Simulation summary

Y$_{4}$AlN$_{3}$ [P6$_{3}$/mmc]
functional: r²SCAN+rVV10
bulk modulus: 122 GPa

HfNi$_{3}$Cu$_{2}$ [R3m]
functional: r2SCAN
bulk modulus: 192 GPa

BaPbS$_{2}$ [P2$_{1}$/c]
functional: r2SCAN
bulk modulus: 31 GPa

Sr$_{3}$Mg$_{2}$RuO$_{3}$ [P4/nmm]
functional: r2SCAN
bulk modulus: 92 GPa

In4SeS3 [P3m1]
functional: r²SCAN+rVV10
bulk modulus: 31 GPa

NaTa$_{4}$Ni$_{20}$Cu$_{4}$Te$_{4}$ [I4/mmm]
functional: r²SCAN+rVV10
bulk modulus: 76 GPa

Zn$_{5}$Al$_{8}$ [I4/m]
functional: r2SCAN
bulk modulus: 89 GPa

BaZnAl$_{4}$Si$_{2}$ [P4/mmm]
functional: PBEsol
bulk modulus: 53 GPa